Calculated properties

Formula & Space group & System & Theory & Remark & Result \\
\hline
gaseous Ni(CO)3(OH2) & - & name: aquatricarbonylnickel & binary-encounter-Bethe (BEB) theory on G0W0 levels//ωB97X-D3(BJ) & not checked against measurements & total EI cross section (50 eV) 13.8 Å²; total EI cross section (70 eV) 15.6 Å²; total EI cross section (100 eV) 16.2 Å²; total EI cross section (200 eV) 14.5 Å²; total EI cross section (500 eV) 9.55 Å²; total EI cross section (1000 eV) 6.10 Å² \\
MoCl5 on clean Cu(100) & - & non-dissociative adsorption, θ = 0.99 nm⁻² & rev-vdW-DF2 & - & shortest adsorbate–surface Mo–Cu distance 2.75 Å \\
α-cristobalite SiO2(101) with 4.9 single silanols per nm² & - & reaction O-H* + Ti(OEt)4 → O-Ti(OEt)3* + EtOH (first ligand exchange), 1.63 nm² cell & r²SCAN+rVV10 & - & TS bond length of the new H-O bond 1.31 Å; TS bond length of the new Ti-O bond 2.25 Å; TS bond length of the scissile O-H bond 1.13 Å; TS bond length of the scissile Ti-O bond 2.12 Å; lower limit on ν_i of the TS imaginary mode 272 cm-1 \\
beta-Si3N4 & P63/m, hexagonal & oxygen-oxygen pair (O_{N}–O_{i}), N site type: 3 × Si at mean 1.74 Å, spin polarization 1 μB at q = -2 and 0 μB at q = -3 & HISS & one charge is never the lowest (negative U); this method missed its lab check & (2-/3-) triple acceptor level above the valence band 5.27 eV; (2-/3-) triple acceptor level below the conduction band 1.35 eV \\
O vacancy near the nitrided SiO2/Si(001) interface & - & 0.9 Å from interface 1 into the Si, bonded to 2 Si atoms & DFT (r2SCAN) & one site in one model; the same calculation in HSE06 missed its lab check & effective Hubbard correlation energy U of the defect at charge -1 -1.40 eV \\
rutile TiO2 & - & fluorine-fluorine pair (FO–FO), charge 0, spin 1, about C2 symmetry, nucleus: O with 3 Ti at 1.89 to 2.03 Å, 2.03 Å from the atom with the most spin, mean of 2 alike & hybrid DFT (HSE06) & - & isotropic hyperfine interaction with the oxygen-17 nucleus 2.84 MHz; axial component of the ¹⁷O hyperfine tensor, (A∥ − A_iso)/2 -1.16 MHz; ¹⁷O quadrupolar coupling constant C_Q 1.37 MHz; asymmetry parameter η 0.78; integrated spin magnetization in the atom's Voronoi volume 0.013 electrons; atomic s spin population ρ_s (PAW sphere) -0.001 electrons \\
N2O adsorption on chlorinated monoclinic HfO2(-111) bearing 2.3 μ1-Cl and 6.9 μ2-Cl per nm² & - & non-dissociative adsorption, θ = 0.76 nm⁻² & r²SCAN+rVV10 & - & shortest non-bonded adsorbate O to surface Cl distance 3.19 Å; largest Δd(N-O) on adsorption 0.003 Å; maximum change in N–N bond length upon adsorption -0.002 Å \\
monoclinic ZrO2 & P21/c, monoclinic & chlorine-scandium pair (ClO–ScZr), charge -1, spin 1/2, on the O site with 3 Zr at a mean 2.09 Å, about C1 symmetry, nucleus: Zr with 7 O at 2.07 to 2.28 Å, 3.14 Å from the atom with the most spin & r²SCAN on HSE06 geometries & hardly checked against measurements for such a metal; the orbital term is left out, and may be large; the isotropic part lacks core polarization; in a test radical the isotropic part was over 25% off the all-electron value & axial hyperfine parameter b of ⁹¹Zr (defined by A∥ = a + 2b) -6.42 MHz \\
GaSb (110) surface, otherwise clean & - & reaction Ga(CH3)2* → GaCH3* + CH3* (decomposition of an adsorbed fragment; the group's CH3 moves to a surface Ga atom that is three or more bonds from its site, and its Ga atom bonds to a surface Sb atom that is two bonds from its site) at two bonded surface atoms (Ga-CH3 and Sb-Ga(CH3)2), cell cross-section 1.58 nm² parallel to the surface & transition-state theory on rev-vdW-DF2//r²SCAN+rVV10 & r2SCAN+rVV10 missed its lab check on barriers; a lower path may exist & log10[k(400 °C)/s⁻¹], starting from the first state of the path 5.9; log10[k(550 °C)/s⁻¹], starting from the first state of the path 7.1; log10[k(700 °C)/s⁻¹], starting from the first state of the path 7.9 \\
w-AlN & - & beryllium-titanium pair (BeAl–TiAl), lowest-energy configuration for each charge state & DD-r²SCAN & not checked against measurements & algebraically smallest eigenvalue of P_ij, the elastic dipole tensor, in the 0 charge state (positive if the crystal expands) -4.3 eV; intermediate principal elastic dipole component, charge 0 (sign convention: positive = expansive) -1.5 eV; largest eigenvalue of the defect force-dipole tensor at charge 0 (positive when the defect expands the lattice) -0.9 eV \\
hydroxylated α-Al2O3(0001), with 15.3 bridging OH per nm² & - & O atom (in C4H10AlO4; bonded to H and O; accepting an H bond from O, donating an H bond to O) of the adsorbed product of the step O-AlMe(OiPr)* + O3 → O-AlMe(OCMe2-OOOH)* (earlier: AlMe2(OiPr) monomer binds at O-H and loses Me as CH4), coverage 0.73 per nm² & HSE06 ΔSCF on r²SCAN+rVV10 geometries & not checked against measurements; the product may have lower forms; less sure, as electrons probably drifted into a level that the hole pulls down & O 1s binding energy shift relative to O bonded to O in gas-phase O3 -4.15 eV \\
WSi2 & I4/mmm & Os migration by the vacancy mechanism, on W's site, paired with a vacancy of W, rich limits set by the pure elements or spontaneous vacancies, ignoring other compounds & RPBE on r²SCAN geometries & the same calculation in r2SCAN missed its lab check; may not be converged with the cell's size; an upper bound; diffusion in real samples may be far faster & activation energy of diffusion with equilibrium vacancies, W-rich 9.01 eV; activation energy of diffusion with equilibrium vacancies, Si-rich 8.10 eV \\
ordered Hf0.5Zr0.5O2 & Cmmm, orthorhombic & cerium at the hafnium position (CeHf) & r²SCAN with HSE06 band edges & less sure for a partly filled d or f shell; the host's gap may be too narrow; not checked against measurements & (0/1-) acceptor level above the valence band 3.55 eV; (0/1-) acceptor level below the conduction band 1.75 eV \\
wurtzite GaN & - & calcium-magnesium pair (CaGa–MgGa), charge 0, spin 1, about C1 symmetry, nucleus: Ga with 4 N at 1.93 to 1.94 Å, 1.93 Å from the atom with the most spin & r²SCAN on HSE06 geometries & the isotropic part lacks core polarization; in a test radical the isotropic part was over 25% off the all-electron value & gallium-69 contact hyperfine constant -49.7 MHz; b(⁶⁹Ga) (axial hf term, A∥ = a + 2b) 0.96 MHz \\
Si(100)-(2×1) with the dangling bond of each dimer atom saturated by H & - & band of the antisymmetric N-C stretch of CH3 bonded to N (mixed with the rock of CH3 bonded to N; one mode per cell) at the reacting site after the step Si-H* + Mo(NtBu)2(NMe2)2 → Si-Mo(NtBu)2(NMe2)* + HNMe2, cell covering 1.2 square nanometres & rev-vdW-DF2 & the product may have lower forms & ω_harm 1143 cm-1 \\
amorphous InGaZnO_x (In/Ga/Zn molar ratio 2/3/1) & - & In atom (bonded to 6 O; 3.28 Å from the defect) at an O vacancy (charge 0; the missing O was bonded to 1 In, 1 Ga and 2 Zn; nearest metals Ga at 1.3 Å, Zn at 1.8 Å, Zn at 1.9 Å, In at 2.4 Å and In at 3.3 Å) & DFT (r2SCAN) & not checked against measurements; a learned potential made the glass; with the core hole its sign may differ & initial-state In 1s core-level binding energy shift relative to the In average in the defect-free film -0.72 eV; initial-state In 1s core-level shift (CLS) from the same atom's binding energy in the pristine structure -0.83 eV \\